Crystal  Space group  Case  Functional  Remark  Result
Mg5Se4S  Immm  selenium vacancy, site 4j at 0.5 0 0.3  DD-RSH-CAM  further charges may be stable  transition level ε(2+/1+) measured from the VBM 2.33 eV; transition level ε(2+/1+) measured down from the CBM 0.82 eV; transition level ε(1+/0) measured from the VBM 2.49 eV; transition level ε(1+/0) measured down from the CBM 0.66 eV
wurtzite beryllium monoxide  -  boron-for-beryllium substitution neighboring a lithium-for-beryllium substitution  HSE06  -  transition level ε(1+/0) measured from the VBM 0.32 eV; transition level ε(1+/0) measured down from the CBM 9.26 eV; transition level ε(0/2-) measured from the VBM 7.94 eV; transition level ε(0/2-) measured down from the CBM 1.64 eV
Ba3Si2As4  C2/c  germanium-for-arsenic substitution, site 8f at 0.25 0.2 0.29  r2SCAN+rVV10 with HSE06 band edges  -  transition level ε(1+/0) measured from the VBM 0.18 eV; transition level ε(1+/0) measured down from the CBM 1.15 eV; transition level ε(0/1-) measured from the VBM 0.85 eV; transition level ε(0/1-) measured down from the CBM 0.47 eV
rhombohedral tetraaluminium tricarbide  -  silicon-for-aluminum substitution, site 6c at 0 0 0.13  HSE06  further charges may be stable  transition level ε(1+/0) measured from the VBM 2.14 eV; transition level ε(1+/0) measured down from the CBM 0.02 eV
CaZn3O4  Cm  nitrogen-for-oxygen substitution, site 2a at 0.31 0 0.29  HSE06  -  transition level ε(3+/2+) measured from the VBM 0.96 eV; transition level ε(3+/2+) measured down from the CBM 2.06 eV; transition level ε(2+/0) measured from the VBM 1.04 eV; transition level ε(2+/0) measured down from the CBM 1.98 eV; transition level ε(0/1-) measured from the VBM 1.64 eV; transition level ε(0/1-) measured down from the CBM 1.38 eV
BaCa(CO3)2  P21/m  La on Ca's site  r2SCAN with HSE06 band edges  further charges may be stable  transition level ε(1+/1-) measured from the VBM 4.83 eV; transition level ε(1+/1-) measured down from the CBM 1.89 eV; transition level ε(1-/2-) measured from the VBM 5.76 eV; transition level ε(1-/2-) measured down from the CBM 0.96 eV; transition level ε(2-/3-) measured from the VBM 5.84 eV; transition level ε(2-/3-) measured down from the CBM 0.88 eV
AlAs (aluminium arsenide)  -  beryllium-for-aluminum substitution neighboring a carbon-for-arsenic substitution  HSE06  -  transition level ε(1-/2-) measured from the VBM 0.44 eV; transition level ε(1-/2-) measured down from the CBM 1.65 eV
CdZn3Se4  P-43m  selenium antisite on the cadmium site  HSE06  further charges may be stable  transition level ε(2+/1+) measured from the VBM 0.28 eV; transition level ε(2+/1+) measured down from the CBM 1.81 eV; transition level ε(1+/0) measured from the VBM 0.61 eV; transition level ε(1+/0) measured down from the CBM 1.49 eV; transition level ε(0/2-) measured from the VBM 1.88 eV; transition level ε(0/2-) measured down from the CBM 0.22 eV
Cd3O2S  Cc  lithium-for-cadmium substitution, site 4a at 0.06 0.4 0.04  r2SCAN with HSE06 band edges  -  transition level ε(0/1-) measured from the VBM 0.19 eV; transition level ε(0/1-) measured down from the CBM 0.95 eV
Sr3ScP3  P21/c  oxygen-for-phosphorus substitution, site 4e at 0.38 0.08 0.66  r2SCAN+rVV10 with HSE06 band edges  -  transition level ε(1+/0) measured from the VBM 1.94 eV; transition level ε(1+/0) measured down from the CBM 0.41 eV
Mg2HgCdSe4  I-42m  fluorine-for-selenium substitution  r2SCAN+rVV10 with HSE06 band edges  -  transition level ε(1+/1-) measured from the VBM 1.47 eV; transition level ε(1+/1-) measured down from the CBM 0.51 eV
MgO (magnesium monoxide)  -  aluminum-for-magnesium substitution neighboring a magnesium vacancy  r2SCAN  -  transition level ε(2+/1+) measured from the VBM -0.39 eV; transition level ε(1+/0) measured from the VBM -0.07 eV; transition level ε(0/1-) measured from the VBM 0.31 eV
BaWTeO5F2  P21/c  oxygen vacancy, site 4e at 0.29 0.51 0.41  DD-RSH-CAM  further charges may be stable  transition level ε(2+/0) measured from the VBM 3.44 eV; transition level ε(2+/0) measured down from the CBM 2.46 eV
CaMg2As2  P-3m1  arsenic interstitial  r2SCAN with HSE06 band edges  further charges may be stable  transition level ε(3+/2+) measured from the VBM 0.06 eV; transition level ε(3+/2+) measured down from the CBM 1.85 eV; transition level ε(2+/1+) measured from the VBM 0.29 eV; transition level ε(2+/1+) measured down from the CBM 1.61 eV; transition level ε(1+/1-) measured from the VBM 0.67 eV; transition level ε(1+/1-) measured down from the CBM 1.23 eV
NaBa3TaO6  R-3c  nitrogen-for-oxygen substitution  r2SCAN with HSE06 band edges  -  transition level ε(0/1-) measured from the VBM 2.16 eV; transition level ε(0/1-) measured down from the CBM 2.76 eV
chalcopyrite beryllium silicon nitride  -  silicon antisite on the beryllium site  r2SCAN with HSE06 band edges  further charges may be stable  transition level ε(2+/0) measured from the VBM 4.55 eV; transition level ε(2+/0) measured down from the CBM 0.32 eV